formula; space group; system; functional; remark; result
Ti2Ge; I4/mcm; (101) surface, 15.6 Å film; SCAN+rVV10; -; density of states within about 0.2 eV of the Fermi level 0.656 states/eV per atom
InPt₂Sc; -; thin film exposing the (110) face, around 7 Å in thickness; HSE06; -; density of states within about 0.2 eV of the Fermi level 0.282 states/eV per atom
Al2B3As3Sb2; Imm2; (010) surface, 5.6 Å film; r2SCAN+D3(BJ); doubtful: the cells may differ in a second way, such as a distortion that only some of them made, so their differences needn't come from the stated change; density of states within about 0.2 eV of the Fermi level 0.301 states/eV per atom
YNiP2; I-4m2; (100) surface, 3.8 Å film; r2SCAN+rVV10; -; density of states within about 0.2 eV of the Fermi level 0.422 states/eV per atom
IrPt₂; -; thin film exposing the (10-10) face, ≈12-Å-thick layer, film plane {211} in the underlying cubic frame; r2SCAN; -; density of states within about 0.2 eV of the Fermi level 1.411 states/eV per atom
(100) FeIrSi₂Y surface; I-4m2; d_slab = 6.0 Å; HSE06; -; "density of states within about 0.2 eV of the Fermi level 0.328 states/eV per atom; largest spin moment on one atom 2.957 μB"
Sc6SiS5; C2/m; (010) surface, 11.0 Å film; PBEsol; -; density of states within about 0.2 eV of the Fermi level 0.551 states/eV per atom
(10-10) Al₃Ge₂Mg₃Pd surface; P-62m; d_slab = 5.8 Å; MS-PBEl; -; density of states within about 0.2 eV of the Fermi level 0.347 states/eV per atom